beta-trisilicon tetranitride, Ta_Si
functional: DFT-HSE06
remark: this charge state isn't settled
distance from the Ta atom to its nearest neighbour, N (charge +1): 1.91 Å
displacement of the Ta atom from the lattice site (charge +1): 0.13 Å
distance from the Ta atom to its nearest neighbour, N (charge 0): 1.94 Å
displacement of the Ta atom from the lattice site (charge 0): 0.25 Å
distance from the Ta atom to its nearest neighbour, N (charge -1): 1.93 Å
displacement of the Ta atom from the lattice site (charge -1): 0.35 Å

Al7BN8 in Cm, Ta on Al's site, an ordered alloy, on the 4b site with 4 N neighbours at a mean 1.90 Å
functional: DFT-HSE06
distance from the Ta atom to its nearest neighbour, N (charge +2): 1.86 Å
displacement of the Ta atom from the lattice site (charge +2): 0.12 Å
distance from the Ta atom to its nearest neighbour, N (charge +1): 1.97 Å
displacement of the Ta atom from the lattice site (charge +1): 0.13 Å
distance from the Ta atom to its nearest neighbour, N (charge 0): 1.96 Å
displacement of the Ta atom from the lattice site (charge 0): 0.15 Å

monoclinic Al3 N4 Y1 in Cm, Taᵢ, atomically ordered alloy
functional: DFT-HSE06
remark: the guest may have taken a host atom's site; this charge state isn't settled
distance from the Ta atom to its nearest neighbour, N (charge +5): 1.88 Å
distance from the Ta atom to its nearest neighbour, N (charge +4): 1.92 Å
distance from the Ta atom to its nearest neighbour, N (charge +3): 1.93 Å